HSE06 hybrid DFT predicts that B on Si's site next to F on O's site in Si2N2O (space group Cmc21) (charge -1, spin 1/2, about C1 symmetry, nucleus: F with 1 Si at 1.69 Å, part of the defect, 1.69 Å from the atom with the most spin) (remark: this charge is never the stable one; in a test radical the isotropic part was over 25% off the all-electron value) has a principal value of A(¹⁹F) with the smallest magnitude of 428 MHz, an intermediate-magnitude principal value of the ¹⁹F hyperfine tensor of 441 MHz, a principal fluorine-19 hyperfine coupling of greatest magnitude of 960 MHz and a core-polarization contribution to the isotropic ¹⁹F hyperfine constant of -111 MHz.